Simulation summary

Compound & System & Functional & Remark & Arrhenius desorption activation energy of the intact molecule at 250 °C [eV] & log10 of the first-order rate constant for molecular desorption in s⁻¹ at 150 °C & log10 of the first-order rate constant for molecular desorption in s⁻¹ at 250 °C & log10 of the first-order rate constant for molecular desorption in s⁻¹ at 350 °C \\
\hline
a-HfO$_2$ with an OH site density of 6.7 sites/nm² & diethylzinc adsorbed on a full inhibitor layer of (dimethylamino)trimethylsilane (bound by SiMe3(NMe2) + H* → SiC3H9* + C2H7N; 2.5 per nm²), less one molecule per cell,, lateral cell area: 1.19 nm² & transition-state theory on HSE06-D3(BJ)//r2SCAN+rVV10 & not checked against measurements; one patch of a glass that a learned potential made; with estimated vibrations & 1.13 & 4.6 & 7.2 & 8.9 \\